DFT results

When [Co(C2H4O7P2)(H2O)4]2- in aqueous media (octahedral, quartet, ligand bound by 2 phosphoryl O, protonated at alcohol O; ligand, in any protonation state: 1-hydroxyethane-1,1-diphosphonate) is calculated with B3LYP-D4/C-PCM with 12 explicit outer waters, the average bond distance between Co and the phosphoryl O of the ligand is 2.063 Å, the average Co–OH₂ bond length is 2.178 Å, the number of H-bonds donated to outer-shell waters is 4 and the number of H-bonds accepted by the solute from the outer waters is 14.